First-principles data

| compound | symmetry | system | theory | remark | E_ads per Cl atom (vs. ½ Cl2, negative = exothermic, ZPE excluded) [eV] |
|---|---|---|---|---|---|
| cubic AlRu | Pm-3m | suspended (110)-oriented film, 0.63 nm in thickness,, 3 atomic layers thick, top surface covered by an ordered chlorine overlayer at 7.9 atoms nm⁻² | r2SCAN meta-GGA | not checked against measurements; magnetic here, unlike the bulk, perhaps spuriously; the adsorbed atoms are so close that they probably repel and overlap | -2.11 |
| cubic AlNi | Pm-3m | suspended (100)-oriented film, 0.72 nm in thickness,, 5-atomic-layer slab, Al termination on both surfaces, ordered Cl overlayer adsorbed on the upper one at a coverage of 6.1 atoms/nm² | RPBE on rescaled r²SCAN geometries | not checked against measurements | -2.54 |
| tetragonal MoSi2 | I4/mmm | suspended (101)-oriented film, 0.59 nm in thickness,, 6-atomic-layer slab, Si-terminated on both sides, unrelaxed spacing of 0.99 Å to the subsurface Mo layer, ordered Cl adlayer of 7.4 atoms/nm² on the top surface | PBEsol on rescaled r²SCAN geometries | not checked against measurements; the adsorbed atoms are so close that they probably repel and overlap | -2.41 |
| MoP | P-6m2 | free-standing 0.84 nm thick (10-10) film, 6 atomic layers, unlike faces with the top one P-terminated, with 9.7 Cl atoms/nm² adsorbed in an ordered layer on the top face | PBEsol on rescaled r²SCAN geometries | not checked against measurements; the adsorbed atoms are so close that they probably repel and overlap | -1.22 |